{"formula": "amorphous ternary oxide containing gallium and zinc in a mole ratio of 2 to 1", "case": "O atom (neighbours Ga at 1.89 Å (which has 4 O), Ga at 1.90 Å (4 O), Ga at 2.00 Å (5 O)), defect-free, melt-quenched sample 7", "xc": "r²SCAN ΔSCF", "remark": "not checked against measurements; a learned potential made the glass", "O 1s binding energy relative to the average for oxygen in the defect-free film [eV]": 0.72}
{"formula": "short-circuited TiN(111)/Al0.67Sc0.33N(0001)/TiN(111) capacitor with a wurtzite film and Ti-terminated electrodes", "case": "thickness 8 cation planes, minority-cation zigzag chains, B1 TiN at the film's in-plane lattice, abrupt single-domain model, top electrode's interfacial metal atoms all swapped for Ru, P pointing up, toward the top interface", "xc": "LDA on r²SCAN+rVV10 geometries", "remark": "not checked against measurements; the electrode is strained by up to 5.6%", "change in the top-interface n-type Schottky barrier height relative to the unmodified interface [eV]": -0.02}
{"formula": "amorphous InGaZnO4", "case": "O atom (neighbours Ga at 1.86 Å (which has 5 O), Ga at 2.01 Å (5 O), In at 2.11 Å (5 O); H at 2.21 Å; 2.21 Å from the defect) at an O vacancy with one H 2.6 Å away (charge -1; as H on metal; the missing O was bonded to 1 In, 1 Ga and 1 Zn; the metals nearest to the vacant site are In at 1.5 Å, Ga at 1.6 Å, Ga at 2.6 Å, Ga at 3.5 Å and Ga at 3.6 Å)", "xc": "LAK on r²SCAN geometries", "remark": "such values missed their lab check; a learned potential made the glass; the structure isn't a minimum in HSE06; metals trap two of the electrons, and in HSE06 such forms are almost never as stable as charge +1; the sign means little, as η is near 1", "¹⁷O QCC (C_Q) [MHz]": -2.73, "electric field gradient asymmetry parameter": 0.94}
{"formula": "unsupported 8-cation-layer HfO2 (112) slab cleaved from the tetragonal P42/nmc phase", "case": "1 O replaced with 1 NH per face per 36 Å² surface unit cell, indices based on a 3.6 × 3.6 × 5.2 Å unit cell", "xc": "HSE06 on r²SCAN+rVV10 geometries", "remark": "not checked against measurements; it may have no barrier to the lower form; sensitive to the arrangement of H; only metastable; the k-mesh can miss a band edge", "EA (bulk band edge, mean of both faces) [eV]": 0.92}
{"formula": "anatase TiO2 (I41/amd) with a 1.56% H fraction on the O sublattice (9.1×10²⁰ cm⁻³)", "case": "periodic dopants in charge state q = 0, undoped lattice parameters from r2SCAN, w/o SOC", "xc": "r²SCAN", "remark": "the same calculation in HSE06 missed its lab check", "computed ΔE_g on doping (host-like band edges) [eV]": 0.087}
{"formula": "free-standing (001) slab of monoclinic (P21/c) Hf0.5Zr0.5O2 with 6 cation layers", "case": "Hf and Zr in alternate planes, 2×1 cell, bare, doped with 2 N for O and 1 O vacancy per 53 Å² cell, dopants in the outermost cation layer at the face with the lower vacuum level before doping", "xc": "r²SCAN on r²SCAN+rVV10 geometries", "remark": "the same calculation in r2SCAN+rVV10 missed its lab check; the doped film is only metastable with the dopants in the middle", "segregation energy E_seg relative to the slab center (negative = favorable) [eV per N]": -0.632}
{"formula": "vapor-phase conversion of ScHCl2 and SiH4 into ScH2Cl and SiH3Cl by exchange of ligands", "xc": "collision-limit rate theory on ωB97M-V//ωB97X-D3(BJ)", "remark": "not checked against measurements; no saddle was found, and the real rate may be far lower", "log10 k_∞ at 100 °C (upper limit, k_∞ in cm³ molecule⁻¹ s⁻¹)": -27.9, "log10 k_∞ at 200 °C (upper limit, k_∞ in cm³ molecule⁻¹ s⁻¹)": -23.7, "log10 k_∞ at 300 °C (upper limit, k_∞ in cm³ molecule⁻¹ s⁻¹)": -21.0, "log10 k_∞ at 400 °C (upper limit, k_∞ in cm³ molecule⁻¹ s⁻¹)": -19.1}
{"formula": "Si(110) surface with all other sites capped by H", "case": "band of the bend of SiH bonded to Ge and two Si (2 modes per cell) at the reacting site after the step SiH2Cl* → SiH* + HCl(g) (at two bonded surface atoms (Ge-SiH2Cl and Ge-H)), cell covering 1.3 square nanometres", "xc": "r²SCAN+rVV10", "remark": "not checked against measurements; the product may have lower forms", "per-cell infrared absorption intensity for light polarized normal to the surface [km/mol]": 0.9}
{"formula": "H_i in a-In-W-O (In:W = 5:1)", "case": "average over sites", "xc": "r²SCAN + transition-state theory", "remark": "a learned potential made the glass; not checked against measurements; in r2SCAN it would probably ionise first at some sites", "common logarithm of the jump frequency in s⁻¹, lowest-barrier step from H on a metal to a hydroxyl group, charge -1, 100 °C": 0.6, "common logarithm of the jump frequency in s⁻¹, lowest-barrier step from H on a metal to a hydroxyl group, charge -1, 250 °C": 4.1, "common logarithm of the jump frequency in s⁻¹, lowest-barrier step from H on a metal to a hydroxyl group, charge -1, 400 °C": 6.1}
{"formula": "wurtzite GaN", "sg": "P63mc", "case": "Cd on Ga's site next to Cd on Ga's site, net spin 3 μB at charge +1 and 2 μB at charge 0", "xc": "r²SCAN", "remark": "the spin is unsure; one charge would lose its carrier to a band; this method missed its lab check", "(+1/0) CTL above the VBM [eV]": -0.17, "(+1/0) CTL below the CBM [eV]": 2.53}
{"formula": "gas-phase oxidative addition CuCp + CH3OH → CuH(CH3O)Cp", "xc": "ωB97X-D3(BJ)", "Hirshfeld charge of Cu in the first reactant [e]": 0.42, "O–H interatomic distance for the bond undergoing reaction in the second reactant [Å]": 0.96, "MBO(O–H) for the reacting bond in the second reactant": 0.98, "Hirshfeld charge at the O center of the second reactant [e]": -0.26}
{"formula": "cobalt diffusion along the (11-21)[1-100] symmetric tilt grain boundary in hexagonal close-packed ruthenium", "xc": "r²SCAN", "remark": "this method missed its lab check", "solute segregation energy from the preferred site in bulk ruthenium (negative for binding) [eV]": -0.39}
{"formula": "AlI2–Cl bond-breaking step AlClI2* → AlI2* + Cl* on Al-terminated D023-ZrAl3(110)", "xc": "rev-vdW-DF2", "remark": "this method puts whole depositions too far uphill", "reaction energy at infinite separation of the adsorbed species [eV]": -0.08}
{"formula": "the second intermediate in the aqueous cleavage of the Si-O bond of Si(OH)2F-OSiH3 (a cluster model of SiO2) by HF", "case": "1 further explicit water, etchant at 1 mol/L, associative path; at this point: adduct", "xc": "ωB97M-V/SMD//B3LYP-D4", "Wiberg bond order (WBO) of the silicon–oxygen bond to the leaving group": 0.38, "IAO partial charge of the central Si [e]": 1.98, "IAO-derived partial atomic charge on the O being displaced [e]": -0.84}
{"formula": "amorphous Ga-Zn oxide (Ga:Zn = 5:1)", "case": "O atom (bonded to 3 Ga; 2.94 Å from the defect) at an O vacancy with two H 2.7 and 4.2 Å away (charge +2; as one H on metal and a hydroxyl; the missing O was bonded to 3 Ga; the metals nearest to the vacant site are Ga at 2.0 Å, Ga at 2.1 Å, Ga at 2.4 Å, Ga at 2.8 Å and Ga at 3.4 Å)", "xc": "r²SCAN", "remark": "not checked against measurements; a learned potential made the glass; without the cell's charged background, about 0.2 eV higher per unit of positive charge; with the core hole its sign may differ", "initial-state ΔBE(O 1s) vs. the O mean in the defect-free film [eV]": -0.24, "initial-state O 1s core-level binding energy shift relative to the same atom in the defect-free structure [eV]": -0.18}
{"formula": "amorphous InGaZnO_x (In/Ga/Zn molar ratio 2/1/3)", "case": "Ga atom (bonded to 5 O; 3.86 Å from the defect) at an O vacancy holding one H (charge -1; as H on metal; the missing O was bonded to 1 In and 3 Zn; nearest metals Zn at 2.0 Å, Zn at 2.2 Å, In at 2.2 Å, Zn at 2.4 Å and Zn at 3.2 Å)", "xc": "HSE06 on r²SCAN geometries", "remark": "such values missed their lab check; a learned potential made the glass; it may ionize in a larger cell; metals trap two of the electrons, and in HSE06 such forms are almost never as stable as charge +1", "quadrupole interaction constant C_Q of the ⁷¹Ga nucleus [MHz]": -23.2}
{"formula": "cyclopentadienyl (Cp) adlayer on Rh(100)", "case": "1.16 nm² of surface per periodic cell", "xc": "r²SCAN+rVV10//rev-vdW-DF2", "remark": "not checked against measurements; a forced packing, past saturation", "adsorbate formation energy averaged over the layer, 4.3 nm⁻², with chemical potentials set by CH4(g) and H2(g) [eV]": 4.94}
{"formula": "Si–O bond-breaking step in the wet etching of SiO2 (modeled by the Si(OSiH3)(OH)F-OSiH3 cluster) by aqueous HF with H3PO4", "case": "microsolvated by 3 additional H2O, c(preassociated etchant) = 1 mol/L, associative path", "xc": "LC-ωPBE-D3(BJ)/SMD//B3LYP-D4", "remark": "this method missed its lab check", "overall free-energy barrier ΔG‡ (25 °C, largest climb from the reactants or any earlier minimum) [kJ mol⁻¹]": 40.1, "log10(k_Eyring/s⁻¹) per bond at 25 °C with 1 mol/L pre-associated etchant": 5.8}
{"formula": "bare Al(111) substrate", "case": "ordered monolayer of the amine C10H6F17N (R-NH2 → RNH2*, R = 1H,1H,2H,2H-perfluorodecyl)", "xc": "optB88-vdW on rev-vdW-DF2 geometries", "remark": "not checked against measurements; a thicker slab binds a little more weakly; a small difference, which magnifies errors", "differential reaction energy per molecule from 2.42 to 2.90 molecules/nm² (negative = favorable) [eV]": -1.6, "differential reaction energy per molecule from 2.90 to 3.63 molecules/nm² (negative = favorable) [eV]": -2.0}
{"formula": "amorphous InGaZnO_x (In/Ga/Zn molar ratio 1/3/2)", "case": "Zn atom (bonded to 4 O and 1 H; to 4 O without the defect; 1.72 Å from the defect) at interstitial H (charge -1; as H on metal; nearest metals Zn at 1.7 Å, Zn at 1.7 Å, Ga at 2.6 Å, Ga at 3.0 Å and Zn at 3.6 Å)", "xc": "r²SCAN", "remark": "such values missed their lab check; a learned potential made the glass; usually not the lowest form at this charge", "C_Q (e²qQ/h) of ⁶⁷Zn [MHz]": 29.8, "electric field gradient asymmetry parameter": 0.16}
{"formula": "MgO", "sg": "Fm-3m", "case": "F on O's site next to Ga on Mg's site, charge +1, spin 1/2, about C4v symmetry, nucleus: Ga with 5 O at 1.94 to 2.15 Å, part of the defect and with the most spin", "xc": "PBEsol on HSE06 geometries", "remark": "this charge is never the stable one", "⁶⁹Ga quadrupole coupling constant [MHz]": -16.2, "integrated spin magnetization in the atom's Voronoi volume [electrons]": 0.356}
{"formula": "TaC", "sg": "#225", "case": "Pd dissolved, chemical potentials bounded by the elemental phases or spontaneous vacancy formation, competing compounds not considered", "xc": "r²SCAN", "remark": "not checked against measurements", "equilibrium activation energy for diffusion by the interstitial mechanism, relative to its most stable site (Ta-rich limit) [eV]": 7.34, "equilibrium activation energy for diffusion by the interstitial mechanism, relative to its most stable site (C-rich limit) [eV]": 7.55}
{"formula": "elementary step cyclo[C(CH2CH3)(O)CHCCHCH]* + O* -> cyclo[C(CH2CH3)(O)CHCCCH]* + OH* on the Ir(100) surface", "xc": "RPBE//rev-vdW-DF2", "remark": "not checked against measurements", "reaction energy at infinite separation of the adsorbed species [eV]": -0.13}
{"formula": "amorphous ternary oxide containing indium and gallium in a mole ratio of 2 to 1", "case": "O atom (bonded to 2 In and 1 Ga; 3.20 Å from the defect) at interstitial H (charge -1; as a hydroxyl; nearest metals In at 2.6 Å, In at 2.6 Å, In at 2.8 Å, In at 2.9 Å and In at 3.3 Å)", "xc": "LAK on r²SCAN geometries", "remark": "such values missed their lab check; a learned potential made the glass; metals trap two of the electrons, and in HSE06 such forms are almost never as stable as charge +1", "¹⁷O QCC (C_Q) [MHz]": 5.47}
{"formula": "the aqueous cleavage of the Si-C bond of SiF3-C(SiH3)3 (a cluster model of SiC or SiCO) by F⁻", "case": "3 further explicit waters, etchant at 1 mol/L, associative path", "xc": "ωB97M-V/C-PCM//B3LYP-D4", "remark": "this method missed its lab check; no saddle was found, so a constrained structure stands in for it", "Gibbs energy of the third transition state relative to the separated reactants (Si-C breaks, 25 °C) [kJ/mol]": 73.6}
{"formula": "amorphous InGaZnO_x (In/Ga/Zn molar ratio 1/2/1)", "case": "O atom (bonded to 2 Ga and 1 Zn; 3.69 Å from the defect) at interstitial H (charge +1; as a hydroxyl; nearest metals Ga at 2.5 Å, Ga at 2.5 Å, Zn at 2.9 Å, In at 3.0 Å and In at 3.9 Å)", "xc": "r²SCAN", "remark": "not checked against measurements; a learned potential made the glass; without the cell's charged background, about 0.2 eV higher per unit of positive charge; with the core hole its sign may differ", "initial-state ΔBE(O 1s) vs. the O mean in the defect-free film [eV]": -0.13, "initial-state O 1s core-level binding energy shift relative to the same atom in the defect-free structure [eV]": -0.01}
{"formula": "InAl3As4", "sg": "P-43m", "case": "Pt on In's site, an ordered alloy, in the growth that favours it most, with chemical potentials relative to the elements of -1.24 eV for Pt and -0.51 eV for In", "xc": "r²SCAN with HSE06 band edges", "remark": "not checked against measurements", "formation energy with the Fermi level at midgap [eV]": 2.78}
{"formula": "hydroxylated α-Al2O3(0001) slab bearing 15.3 bridging OH per square nanometer of surface", "case": "band of the torsion of CH3 bonded to Si (mixed with the skeletal bend at OH bonded to two Al; 3 modes per cell) at the reacting site before the step O-SiMe3* + ZnEt2 → O-ZnEt* + SiMe3Et (earlier: SiMe3(NMe2) binds at O-H and loses NMe2 as HNMe2), cell covering 1.4 square nanometres", "xc": "GGA-PBEsol", "remark": "not checked against measurements; less sure, as it couples to atoms that were held", "per-cell infrared absorption intensity for light polarized normal to the surface [km/mol]": 3.8}
{"formula": "β-SiC", "case": "Cu atom occupying a Si lattice site, 3C polytype, charge -1, spin 1, about C3v symmetry, nucleus: Si with 4 C at 1.86 to 1.90 Å, 3.06 Å from the atom with the most spin, mean of 6 alike", "xc": "PBEsol on HSE06 geometries", "integrated spin magnetization in the atom's Voronoi volume [electrons]": 0.017}
{"formula": "BN", "sg": "#216", "case": "interstitial Fe atom, defect charge -1, spin moment 1 μ_B, phonon-electron scattering not included", "xc": "r²SCAN + T-matrix and Boltzmann transport", "remark": "this method missed its lab check on dopants that give free carriers; the defect's scattering is probably a little low; leaves out scattering by the defect's spin or reorientation; may not be converged in the phonon mesh; rough, as it's largely extrapolated to long waves", "lattice thermal conductivity (LTC) with 1 × 10^21 defects/cm^3 at T = 300 K [W m⁻¹ K⁻¹]": 66.1}
{"formula": "the reaction Ir(CO)* → Ir* + CO* on Si-terminated IrSi(011) (axes b < a < c) precovered with 15.3 Si per nm²", "case": "1.57 nm² cell", "xc": "harmonic transition-state theory on rev-vdW-DF2", "remark": "this method missed its lab check on clean surfaces' barriers; the surface itself rearranges; an adsorbed state may be short-lived; the barrier may be far too high, as the path may not begin at the reactant's lowest pose; the layer is metastable; only an estimate, as no saddle converged", "log10 of the reverse reaction rate per site in s⁻¹ at unit coverages and 300 °C": 11.9}
{"formula": "surface dissociation step SiCl3I* + * → SiCl3* + I* on Co/Si-terminated CoSi2(110)", "xc": "harmonic transition-state theory on rev-vdW-DF2", "remark": "this method missed its lab check on barriers", "log10(k_f/s⁻¹) at 200 °C": 9.1, "log10(k_f/s⁻¹) at 300 °C": 9.6, "log10(k_f/s⁻¹) at 400 °C": 10.1, "log10 of the reverse reaction rate per site in s⁻¹ at unit coverages and 300 °C": -1.7, "log10 of the reactive sticking coefficient at 300 °C": -1.3}